DFT results

According to HSE06, the point defect P<sub>O</sub> in α-quartz silicon dioxide (space group P3<sub>2</sub>21, trigonal) (total spin moment of 1 μB in the +2 charge state and 2 μB in the +1 charge state, with a metastable structure in the +2 charge state) (remark: it has rearranged away from the named sites; the spin is unsure) has a transition level ε(2+/+) measured from the VBM of 1.60 eV and a transition level ε(2+/+) measured down from the CBM of 6.23 eV.

At the HSE06 level, S on F's site in rhombohedral YOF (space group R-3m) (remark: an unsure finite-size correction; the host's gap may be too narrow; not checked against measurements) shows a transition level ε(5+/+) measured from the VBM of 2.06 eV and a transition level ε(5+/+) measured down from the CBM of 4.57 eV.